Simulation summary

uncoated AlN(10-10) substrate, ordered monolayer of the sulfonic acid C6H6O3S (R-SO3H → RSO3* + H*, R = phenyl, H* on a surface anion), 2-molecule cell, 2.59 molecules/nm² by r²SCAN+rVV10 on rev-vdW-DF2 geometries (remark: not checked against measurements) -> monolayer formation energy per molecule from the uncoated substrate and the vapor (negative values favorable) -5.47 eV
H-covered GaN(000-1), reaction InCH3(g) → InCH3* (adsorption of a growth species), H on three top atoms in four, 1.05 nm² cell by RPBE//r²SCAN+rVV10 (remark: not checked against measurements) -> adsorption energy (negative values indicate binding) -0.38 eV
reaction Co(CH2CHCH2)(CO)3(g) + 2 SiH3N(CH3)2(g) → CoSi2(s) + CH3CHCH2(g) + 2 CH3NCH2(g) + 3 CO(g) + 7/2 H2(g) by ωB97M(2) with measured sublimation enthalpies and rev-vdW-DF2's formation energy of the solid (remark: the same calculation in ωB97M-V missed its lab check) -> ΔrH(298 K) 4.38 eV
gas-phase reaction AlHCl2 + H2 → AlH2Cl + HCl by PW6B95-D3(BJ)//ωB97X-D3(BJ) -> ΔrH(298 K) 146.8 kJ/mol
InAs (F-43m, No. 216), relaxed [111] tensile loading at a fixed hydrostatic pressure of −2 GPa, stress and strain measured from equilibrium at that pressure by r2SCAN meta-GGA -> transverse strain perpendicular to the loading direction and to [1-10] at 1% tensile strain -0.2 %, transverse strain perpendicular to the loading direction and to [1-10] at 2.5% tensile strain -0.4 %, transverse strain perpendicular to the loading direction and to [1-10] at 5% tensile strain -0.8 %, transverse strain perpendicular to the loading direction and to [1-10] at 7.5% tensile strain -1.1 %, transverse strain perpendicular to the loading direction and to [1-10] at 10% tensile strain -1.3 %, transverse strain perpendicular to the loading direction and to [1-10] at 12.5% tensile strain -1.4 %
aqueous TaO(OH)2-OTaO(OH)2 + H3PO4 reaction (Ta–O cleavage, Ta2O5 cluster model), 1 M etchant, no further explicit water, pathway beginning with the metal binding the incoming group by r²SCAN-D4/SMD//B3LYP-D4 (remark: this method missed its lab check; includes the metal's uptake of water; the metal may hold too few waters; forms with a further bridge, which can be much lower, were left out) -> reactant-complex free energy at 25 °C, referenced to the free reactants -23.4 kJ/mol, Gibbs free energy of the first transition state (Ta-O bond formation) relative to the separated reactants at 25 °C -19.3 kJ/mol, Gibbs free energy of the first intermediate (bond intact, new non-water ligand on the metal) relative to the separated reactants at 25 °C -60.2 kJ/mol, Gibbs free energy change ΔG on going from the separated reactants to the second TS (Ta–O bond formation) at 25 °C -46.8 kJ/mol, Gibbs free energy change at 25 °C from the separated reactants to the second intermediate, with the bond intact and a new non-water ligand on the metal center -82.0 kJ/mol, G_rel of the 3rd TS (Ta-O bond-breaking step, T = 25 °C, zero at isolated reactants) -20.5 kJ/mol
oxidation of Ge(OH)F2–SiH3 (SiGe model cluster) at the Ge–Si bond by CH3COOOH(aq), multistep oxidation in 1 M etchant with 3 extra explicit solvent waters by PBE0-D3(BJ)/SMD//B3LYP-D4 (remark: this method missed its lab check; the change with temperature is unreliable; B3LYP-D4 and ωB97M-V disagree, so the saddle may be misplaced; ωB97M-V's barriers for Ge and SiGe are far above those from measured etch rates) -> decadic logarithm of the Eyring–Polanyi rate per bond in s⁻¹ at 80 °C with etchant at 1 mol dm⁻³ 6.8
HfO2 (Pca21), Al on Hf's site next to Y on Hf's site, charge -1, spin 1/2, about C1 symmetry, nucleus: O with 2 Hf at 2.05 to 2.09 Å and 1 Y at 2.13 Å, 2.93 Å from the atom with the most spin by DD-PBE0 on HSE06 geometries (remark: this charge is never the stable one; the electron may be partly the host's own; the sign means little, as η is near 1) -> ¹⁷O quadrupolar coupling constant CQ 1.52 MHz
zinc-blende-type ZnO alloyed with Sc, with cation-site fractions of 12.5% Sc and 6.25% compensating vacancies, zero pressure, one Zn39Sc6O48 SQS by DFT (PBEsol) (remark: not checked against measurements) -> ΔE vs. wurtzite (B4) 30.6 meV per formula unit
aqueous-phase rupture of the Si–O linkage by H3PO4 in gallium silicate modeled as the cluster SiF3-OGa(OH)2(H2O), 3 extra explicit H2O, [etchant] = 1 M, associative pathway by B3LYP-D4/C-PCM (remark: this method missed its lab check; the metal has fewer neighbors than in many solids, so may react far more easily than its film; the metal may hold too few waters; forms with a further bridge, which can be much lower, were left out) -> increase in Gibbs energy at 25 °C across the pair of points setting the barrier in ωB97M-V 36.0 kJ/mol
perovskite SrTiO3 with 2 Na for Sr and 2 Ta for Ti in 8 formula units, one quasi-random cell, stress-free, space group Cm by DFT (PBEsol) (remark: not checked against measurements) -> lowest Γ-point optical phonon frequency (40-atom cell, no LO-TO splitting) 36 cm^-1, ω_max(Γ) (optical modes, 40-atom cell, no LO-TO splitting) 887 cm^-1
silicon (100)-(2×1) with a single hydrogen on each dimer atom, etch step Cl(g) → Cl (on its neighbour Si), with the surface's Si-Si parted (the first reaction of Cl• near the Si-Si back bond of (*Si)2(*SiH)SiCl), in-plane supercell area: 1.18 nm2 by r²SCAN+rVV10 (remark: this method missed its lab check on barriers; a barrierless path may exist; another bond may react more easily; its electronic state is in doubt; semilocal DFT tends to lower or remove radicals' barriers; the etchant has already bound at the start; the path was followed in a higher electronic state; the saddle covers only part of the step; the saddle may be that of another motion) -> energy barrier for the back reaction 0.26 eV
ordered Hf0.5Zr0.5O2 (Pc, No. 7), (Al_Hf–Al_Hf) defect complex, polar orthorhombic phase, Hf and Zr in alternate (001) planes, charge -1, spin 1/2, about C1 symmetry, nucleus: Hf with 7 O at 2.05 to 2.31 Å, 3.61 Å from the atom with the most spin by HSE06 hybrid DFT (remark: this charge is never the stable one; the isotropic part lacks core polarization) -> principal component of A(¹⁷⁷Hf) with the smallest absolute value -5.99 MHz, principal component of A(¹⁷⁷Hf) with the second-largest magnitude -7.44 MHz, ¹⁷⁷Hf HFC principal value Aii (greatest in magnitude) -7.46 MHz
a-PtAl2, generated by melt quenching by r²SCAN on PBEsol geometries (remark: a learned potential made the glass) -> rough Pt-derived fraction of the atom-projected DOS at the Fermi level 71 %, rough Al-derived fraction of the atom-projected DOS at the Fermi level 29 %
amorphous InGaO_x (In/Ga = 1/2), O atom (bonded to 1 In and 2 Ga at 1.85 to 2.13 Å) (the highest in coupling of 3 such), no defects, quench #8 by LAK on r²SCAN geometries (remark: such values missed their lab check; a learned potential made the glass) -> ¹⁷O NMR quadrupolar coupling parameter C_Q 5.56 MHz
aqueous cleavage of the Si-O bond of Si(OH)-O at a corner of the cube Si8O12, whose other corners bear H (a cluster model of SiO2) by water (helped by H3PO4), with 3 extra explicit water molecules and 1 M etchant, via a direct route with no adduct, other than the lowest route identified by ωB97M-V/SMD//B3LYP-D4 (remark: this method missed its lab check) -> effective activation Gibbs energy at 25 °C (maximum rise above the lowest preceding minimum, reactants included) 97.1 kJ/mol